When the (1 1 0) surface of TaMnCo₂ in Fm3̄m (4.2 Å thick layer) is calculated with vdW-DF-C09, the total magnetic moment per atom is 1.10 μ_B/atom.
We ran LDA on the (1 1 0) surface of Co₂AgAl₃ in P4/mmm (4.0 Å thick layer) and found that its total magnetic moment per atom is 0.21 μ_B/atom.
We ran PBEsol on the (1 0 0) surface of FeIr₂Rh in I4̄m2 (5.6 Å thick layer) and found that its total magnetic moment per atom is 0.83 μ_B/atom.
We ran PBEsol on MnRhPtAl in F4̄3m and found that its total magnetic moment per atom is 1.13 μ_B/atom.
We ran r2SCAN on the (010) surface of BaCuCrTe3 in P21/m (4.2 Å film) and found that its total magnetic moment per atom is 0.50 μ_B/atom.
We ran HISS on the (1 0 0) surface of Co₂Ge₃O₈ in C2/m (4.8 Å thick layer) and found that its total magnetic moment per atom is 0.46 μ_B/atom.
We ran PBEsol on the (0001) surface of Ni₂Se₃ in R3̄c (5.2 Å thick layer) and found that its total magnetic moment per atom is 0.23 μ_B/atom.
We ran HSE06 on the (1 1 0) surface of wolframite-type FeMoO₄ (7.1 Å thick layer) (remark: doubtful: the run may have ended in a false, metastable or unconverged electronic or spin state) and found that its total magnetic moment per atom is 0.50 μ_B/atom.
We ran N12-SX on Ba₂Bi₂NiTe₂O₁₂ in R3̄ and found that its total magnetic moment per atom is 0.11 μ_B/atom.
When the (101̄0) surface of Co₄ZnGa₃ in R3̄m (4.6 Å thick layer) is calculated with PBEsol, the total magnetic moment per atom is 0.30 μ_B/atom.
We ran r2SCAN+rVV10 on the (001) surface of LaCoO3 in Pnma (10.8 Å film) and found that its total magnetic moment per atom is 0.47 μ_B/atom.
We ran r2SCAN on a (010) film of LiFePb2O6 (about 8 Å thick (on the ordered crystal's own axes), with Hf for the outermost Pb) and found that its total magnetic moment per atom is 0.30 μ_B/atom.